Compound & Symmetry & Case & Functional & Remark & Result \\
\hline
ReU3O12 & Im-3m, cubic & - & GAM & - & largest on-site spin moment 0.412 μB \\
Cs2Sb & Pnma, orthorhombic & neutral Sb monovacancy (11-fold site), 48-atom supercell & revPBE0 & doubtful: the result may have an error that comes from the set-up or the analysis & largest on-site spin moment 0.073 μB \\
CoRb2O3 & Cmce, orthorhombic & - & r2SCAN & not the ground state & largest on-site spin moment 3.019 μB \\
ReSrF6 & Fm-3m, cubic & (001) face, film thickness 13.0 Å & r2SCAN & - & largest on-site spin moment 1.776 μB \\
InNiO3 & R3c & (11-20) surface, 10.4 Å film & r2SCAN & - & largest on-site spin moment 1.051 μB \\
VMnTlBr6 & P312, trigonal & - & HSE06 & - & largest on-site spin moment 4.556 μB \\
BaAg2VSe2S2 & C2 & - & HSE06 & - & largest on-site spin moment 1.122 μB \\
1T-VBr2 & - & - & LAK & not the ground state & largest on-site spin moment 2.690 μB \\
BiMnO4 & I41/amd, tetragonal & (110) face, film thickness 7.7 Å & PBEsol & - & largest on-site spin moment 2.058 μB \\
CrLiRb2I6 & P-3m1, trigonal & (10-10) face, film thickness 20.5 Å & HISS & - & largest on-site spin moment 3.336 μB \\
ordered Na1.5Li0.5MnBr2Cl2 & Pm, monoclinic & - & HLE16 & - & largest on-site spin moment 4.659 μB \\
MnKCl3 & P4/mbm, tetragonal & (100) face, film thickness 3.4 Å & HSE03 & not the ground state & largest on-site spin moment 4.569 μB \\
Pt6Cr2B & Fm-3m, cubic & (111) face, film thickness 4.6 Å & optB86b-vdW+SOC & - & largest on-site spin moment 3.175 μB; largest magnitude of the atomic orbital moment μ_L 0.137 μB \\
Y3NdS6 & P21/m, monoclinic & (100) face, film thickness 10.3 Å & PBEsol+SOC & - & largest on-site spin moment 2.865 μB; largest magnitude of the atomic orbital moment μ_L 1.783 μB \\
Cu2YO4 & C2/c, monoclinic & - & HSE12s & - & largest on-site spin moment 0.787 μB \\
BiOsBa2O6 & R-3, rhombohedral & S substitutional on O, sublattice concentration 1/18 & PBEsol & not the ground state & largest on-site spin moment 1.496 μB \\
MnTe2 & Pa-3, cubic & (001) face, film thickness 12.6 Å & HSE06 & doubtful: the run may have ended in a false, metastable or unconverged electronic or spin state & largest on-site spin moment 4.225 μB \\
La2ZnVO6 & R-3 & - & r²SCAN+D3(BJ) & - & largest on-site spin moment 0.828 μB \\
CuAgF6 & R-3, rhombohedral & - & HSE06 & - & largest on-site spin moment 1.237 μB \\
K16BC15 & P2, monoclinic & - & WC & - & largest on-site spin moment 0.550 μB \\
MoNb2ZrS8 & P3m1, trigonal & - & HISS & - & largest on-site spin moment 0.652 μB \\
Ni6PdFe & P-6m2, hexagonal & neutral Ni monovacancy (site 2 of 2), 24-atom supercell & HSE06 & - & largest on-site spin moment 3.430 μB \\
KDP-type H6AsNO4 & - & W substitutional on As, sublattice concentration 1/4 & revM11 & doubtful: the cell's symmetry or starting geometry may have kept it from a lower structure & largest on-site spin moment 0.179 μB \\
FeLa2LiO6 & R-3, rhombohedral & - & r²SCAN+rVV10 & not the ground state & largest on-site spin moment 2.449 μB \\